DFT results

formula; case; theory; remark; result
bare (0001)-oriented Ru; band of the C-O stretch of CO bonded to Ru (one mode per cell) at the reacting site after the step CoCp(CO)2 → Co(C5H5)(CO)* + CO*, computational cell 1.0 nm² in area; GGA-PBEsol; "not checked against measurements; the product may have lower forms"; infrared intensity I⊥ (per cell, field perpendicular to the surface plane) 110 km/mol
bare amorphous InGaZnO4; "band of the rock of CH3 bonded to Al (mixed with the rock of CH3 bonded to Ga; the highest in wavenumber of 4 such; one mode per cell) at the reacting site before the step AlMe2* → AlMe* + Me* (earlier: AlMe3 monomer dissociates at its bond to Me), 1.2 nm² cell"; GGA-PBEsol; "not checked against measurements; one small patch, and a learned potential made the glass"; infrared intensity I⊥ (per cell, field perpendicular to the surface plane) 5.4 km/mol
α-cristobalite SiO2(101) surface with 4.9 single silanol groups per nm²; "band of the Si-O stretch of OH bonded to Si (mixed with the bend of OH bonded to Si; motion of the slab's own bonds; the lower in wavenumber of 2 such; one mode per cell) at the reacting site after the step Zr-O-H* + HfCl4 → Zr-O-HfCl3* + HCl (earlier: ZrCl4 binds at O-H and loses Cl as HCl, then H2O replaces the grafted group's Cl with OH, releasing HCl (three times)), computational cell 1.6 nm² in area"; GGA-PBEsol; "not checked against measurements; the product may have lower forms"; infrared intensity I⊥ (per cell, field perpendicular to the surface plane) 53 km/mol
OH-terminated α-Al2O3(0001) with 15.3 bridging OH nm⁻²; "band of the bend of OH bonded to two Al (the highest in wavenumber of 3 such; one mode per cell) at the reacting site after the step O-H* + SiPh(OMe)3 → O-SiPh(OMe)2* + MeOH, computational cell 1.4 nm² in area"; GGA-PBEsol; "not checked against measurements; the product may have lower forms"; infrared intensity I⊥ (per cell, field perpendicular to the surface plane) 1.0 km/mol
bare Mo(110); "band of the symmetric C-H stretch of CH2 bonded to C and Ru (mixed with the antisymmetric C-H stretch of CH3 bonded to C; 2 modes per cell) at the reacting site after the step Ru(dmbd)(CO)3 → Ru(dmbd)(CO)2* + CO* (dmbd = 2,3-dimethylbutadiene), 1.1 nm² cell"; GGA-PBEsol; "not checked against measurements; the product may have lower forms"; infrared intensity I⊥ (per cell, field perpendicular to the surface plane) 3.6 km/mol
β-Si3N4(0001) surface terminated with 6.0 NH2 and 6.0 NH per nm²; band of the symmetric N-H stretch of weakly hydrogen-bonded NH2 bonded to Hf and Si (2 modes per cell) at the reacting site after the step N-H* + N-HfCl3* → (N)2HfCl2* + HCl (earlier: HfCl4 binds at N-H and loses Cl as HCl), computational cell 1.5 nm² in area; GGA-PBEsol; "not checked against measurements; another conformer than in r2SCAN+rVV10; the product may have lower forms; rough, from few k-points"; integrated IR absorption intensity per cell, summed over both in-plane polarisations 1100 km/mol
clean β-Ga2O3(010) surface; band of the Ga-O stretch of O bonded to Ga and Mo (one mode per cell) at the reacting site after the step MoO2Cl2 → MoO2Cl* + Cl*, computational cell 1.4 nm² in area; r2SCAN+rVV10; "not checked against measurements; other bonds also changed, which the equation doesn't show; the product may have lower forms"; infrared intensity I⊥ (per cell, field perpendicular to the surface plane) 5.8 km/mol
monoclinic HfO2(001) surface after amination, with 3.8 bridging NH2 per nm² and 3.8 bridging OH per nm²; "band of the O-H stretch of hydrogen-bonded OH bonded to two Hf (the lower in wavenumber of 2 such; one mode per cell) at the reacting site after the step N-H* + HfCl4 → N-HfCl3* + HCl, computational cell 1.1 nm² in area"; GGA-PBEsol; "not checked against measurements; the product may have lower forms"; infrared intensity I⊥ (per cell, field perpendicular to the surface plane) 1.4 km/mol
clean 2×1-reconstructed Si(001) surface; "band of the antisymmetric Si-C stretch of C bonded to four Si (mixed with the rock of SiH3 bonded to C; one mode per cell) at the reacting site after the step SiH4(g) → SiH3* + H* (at the two atoms of one dimer (bare Si and bare C)), computational cell 2.4 nm² in area"; GGA-PBEsol; "not checked against measurements; another conformer than in r2SCAN+rVV10; the product may have lower forms"; infrared intensity I⊥ (per cell, field perpendicular to the surface plane) 0.0 km/mol